DFT results

Gd in place of Hf at the head-to-tail 90° domain wall on (011) in polar orthorhombic (Pca21) Hf0.5Zr0.5O2 (a twin that exchanges b and c, by the operation (a,c,b), cations ordered in planes that alternate along a, charge -1, defect at (0, 0, 0) of the non-polar parent's cell, one defect per 75 Å² of wall) was studied in LDA on r2SCAN+rVV10 geometries (remark: not checked against measurements; the periodic cell distorts the wall's potential step; uncorrected for its images' field, which can attract the wall), where its absolute domain-to-domain energy difference of the defect equals 0.001 eV.
Within r2SCAN on r2SCAN+rVV10 geometries, La in place of Zr paired with a vacancy of O at the 180° domain wall on (100) in polar orthorhombic (Pca21) ZrO2 (with the tetragonal pattern reversed and the polar layers in register, charge +1, defect at (0, 0, 0) and (-0.25, -0.25, 0.25) of the non-polar parent's cell, 3-fold O site, one defect per 51 Å² of wall) (remark: not checked against measurements; uncorrected for its images' field, which can attract the wall) is found to have an absolute domain-to-domain energy difference of the defect of 0.003 eV.
Within LDA on r2SCAN+rVV10 geometries, La_Hf at the 180° domain wall on (010) in polar orthorhombic Hf0.5Zr0.5O2 (space group Pca2_1) (same tetragonal pattern either side, aligned polar layers, cations layer-ordered with planes alternating along c, biaxial strain of -2% across the polar axis, charge state -1, defect position (0, 0, 0) relative to the non-polar parent cell, one defect per 53 Å² of wall) (remark: not checked against measurements; uncorrected for its images' field, which can attract the wall) is found to have an absolute domain-to-domain energy difference of the defect of 0.021 eV.